First-principles data

AgMnF5 in C2/c
functional: DFT-r2SCAN
crystal density: 4.20 g/cm³
ΔE vs. competing phases: 33 meV per atom
atomization energy per atom: 3.73 eV per atom

Rh3O5F in Pmn2_1
functional: DFT-PBE
crystal density: 6.87 g/cm³
ΔE vs. competing phases: 17 meV per atom
atomization energy per atom: 4.65 eV per atom
total DOS at the Fermi energy: 0.73 per eV per atom

Hf2Fe3P in P6_3/mmc
functional: DFT-r2SCAN
crystal density: 11.13 g/cm³
ΔE vs. competing phases: 85 meV per atom
atomization energy per atom: 5.54 eV per atom
total DOS at the Fermi energy: 0.36 per eV per atom

platinum disulphide (PtS2) in P6_3mc
functional: optB86b-vdW
crystal density: 7.45 g/cm³
ΔE vs. competing phases: 8 meV per atom
measured: PtS2 (P-3m1): density 7.66 g/cm³ (298 K)

NiPd2O4 in C2/m
functional: PBE+U
crystal density: 6.59 g/cm³
total DOS at the Fermi energy: 0.33 per eV per atom

zircon-type terbium orthoarsenate
functional: DFT-PBE
crystal density: 6.03 g/cm³
ΔE vs. competing phases: -220 meV per atom

VCo2B6 in P6/mmm
functional: DFT-r2SCAN
crystal density: 5.58 g/cm³
ΔE vs. competing phases: 225 meV per atom
atomization energy per atom: 5.87 eV per atom
total DOS at the Fermi energy: 0.49 per eV per atom

barium metatantalate (BaTa2O6) in Fm-3m
functional: DFT-r2SCAN
crystal density: 7.78 g/cm³
ΔE vs. competing phases: 76 meV per atom
atomization energy per atom: 7.06 eV per atom
measured: BaTa2O6 (hexagonal, P6/mmm): density 7.65 g/cm³ (experimental density)